Calculated properties

When a (111) slab of Nb$_3$Al$_2$C (niobium aluminum carbide) (P4$_1$32) (top layer Al, then Nb$_3$C) is calculated with r2SCAN meta-GGA, the WF is 4.0 eV.
When the (001) surface of TaW (C2/m) (ending in Ta over Ta and W) is calculated with r2SCAN meta-GGA, the WF is 3.9 eV.
We ran r2SCAN meta-GGA on the (101) surface of Ta3Ge (I-4) (ending in Ge over Ge, Ta and Ta) and found that its WF is 4.6 eV.
We ran r2SCAN meta-GGA on a (100)-oriented γ-brass Au$_5$Zn$_8$ surface (top layer a half layer of Au, then 2 Zn) and found that its WF is 4.5 eV.